Computed values

r²SCAN predicts that LiNbFeSn (space group F4̄3m) has an energy of formation of -0.12 eV per atom.
MACE-MPA-0 (machine-learned potential) predicts that Zr₃Ta₃AlIr (space group R3) (1 + 1 superlattice) has a shear modulus (Hill average) of 51.52 GPa, a Young's modulus (Hill average) of 138.7 GPa, a highest zone-centre vibration of the computed cell of 185.3 cm⁻¹, a Poisson's ratio (Hill average) of 0.346, a longitudinal speed of sound in a polycrystal of 4.363 km/s and a transverse speed of sound in a polycrystal of 2.115 km/s.
HSE06 predicts that HfLi₂AgAuHg (space group Pm) (1 + 1 superlattice) has a volume of 18.1 Å³ per atom.
PBEsol gives Sn₃SSeTe (space group Imm2) a calculated band gap of 0.00 eV.
PBEsol gives Sc₄Hf₂TlIn (space group P4/mmm) (1 + 1 superlattice) an energy of formation of -0.22 eV per atom.
HSE06 gives Ca₂Eu₂As₂O (space group I4/mmm) (1 + 1 superlattice) a volume of 24.2 Å³ per atom.
PBEsol predicts that CsRbBr₂Cl₄ (space group P3̄m1) (3 + 3 superlattice) has an energy of formation of -1.19 eV per atom.
HSE12 predicts that Fe₃Pd₄Ni (space group I4/mmm) has a calculated band gap of 0.00 eV.